Crystal & Case & Functional & Remark & Result \\
\hline
an antiparallel bilayer of GaSe-type AlTe on InSe in AbbA BaaB stacking & sites lettered from the bottom, anions in capitals, strained to a common lattice & r²SCAN+rVV10 & not checked against measurements & interlayer spacing between the facing atomic planes 3.391 Å; electrostatic potential step (vacuum above minus below) 107.6 mV; interlayer shear mode of rigid layers 12.1 cm-1; interlayer breathing mode of rigid layers 23.7 cm-1; electron transfer from the lower layer to the upper -2.70 ×10¹² cm⁻² \\
gaseous BF2(NH3)⁻ & singlet, in loosely held pieces, anion of: amminedifluoroboron & ωB97X-D3(BJ) & - & zero-point energy 1.141 eV; lowest harmonic wavenumber 49 cm-1; highest harmonic wavenumber 3586 cm-1 \\
V_Si near the SiO$_{2}$/Si(001) interface, model 3 & 4.8 Å into the Si from interface 2, at a site bonded to 4 Si & DFT-HSE06 & one site in one model; one charge is only metastable; a nearby site is lower; a lower state of another sort isn't counted; the defect moves or rebonds away from this site; the carrier is trapped on other atoms nearby; not converged with the cell's size; this method missed its lab check & vertical level above valence band of Si (charge -1 to -2) 1.48 eV; relaxation energy after the vertical transition (charge -1 to -2) 0.20 eV; vertical level above valence band of Si (charge -2 to -1) 1.06 eV; relaxation energy after the vertical transition (charge -2 to -1) 0.22 eV; mass-weighted displacement ΔQ between the charge states (-1/-2) 3.0 amu^½ Å \\
reconstructed, initially bare β-Ga$_{2}$O$_{3}$(010) surface with 2.9 HF/nm² adsorbed & reaction HF(g) → HF(surface, split or whole), 1.37 nm² cell & rev-vdW-DF2//r²SCAN+rVV10 & not checked against measurements; a rebuilt layer, which a real surface needn't reach & mean reaction energy (from zero up to this coverage) -1.92 eV; mean reaction energy (from 0.7 per nm² up to this coverage) -1.85 eV \\
amorphous SiO2 with 4.1 OH per nm² & reaction O-H* + Ru(EtCp)2 → O-Ru(EtCp)* + EtCpH (Ru(EtCp)2 = bis(ethylcyclopentadienyl)ruthenium) at a full inhibitor layer of hexamethyldisilazane (bound by SiMe3(NHSiMe3) + H* → SiC3H9* + SiC3H11N; 2.8 per nm²), less one molecule per cell,, 1.45 nm² cell, gas at 10 Pa & transition-state theory on r²SCAN+rVV10 & not checked against measurements; one patch of a glass that a learned potential made; the slab has a lower form; with estimated vibrations & log10 of the net rate per site in s⁻¹, ignoring competing reactions (150 °C) -22.8; log10 of the net rate per site in s⁻¹, ignoring competing reactions (250 °C) -18.9; log10 of the net rate per site in s⁻¹, ignoring competing reactions (350 °C) -16.3 \\
H-terminated Si(100)-(2×1), one H per surface dimer atom & dicarbonyl(methylcyclopentadienyl)(nitrosyl)molybdenum adsorbed, 1.18 nm² cell, gas at 10 Pa & transition-state theory on optB88-vdW//r²SCAN+rVV10 & not checked against measurements & log10 of the equilibrium fractional coverage by the intact molecule, ignoring reactions (250 °C) -7.6 \\
gaseous MoCl2(NMe2) & name: dichloro(dimethylamido)molybdenum & binary-encounter-Bethe (BEB) theory on Hartree-Fock orbitals with an ωB97M-V threshold & not checked against measurements; Hartree-Fock's electronic state may differ from DFT's & electron-impact ionization rate coefficient (Maxwellian electrons, kT = 2 eV) 4.3e-16 m³/s; electron-impact ionization rate coefficient (Maxwellian electrons, kT = 3 eV) 3.5e-15 m³/s; electron-impact ionization rate coefficient (Maxwellian electrons, kT = 5 eV) 2.3e-14 m³/s; electron-impact ionization rate coefficient (Maxwellian electrons, kT = 10 eV) 1.2e-13 m³/s \\
rutile TiO2 with 2 Al for Ti and 1 O vacancy in 8 formula units & lowest arrangement found, (101) film at -2% biaxial strain, space group P1, the ideal rutile cell's axes, single domain at 0 K and fixed strain & DFT-PBEsol & the same calculation in r2SCAN+rVV10 missed its lab check; r2SCAN+rVV10 missed a lab check of how strain shifts anatase's soft mode; undoped rutile TiO2 comes out much too soft & polarization induced by 1 MV/cm (normal to the film, in the softer sense) 5.74 μC/cm²; energy density stored at 1 MV/cm (normal to the film, in the softer sense) 2.87 J/cm³ \\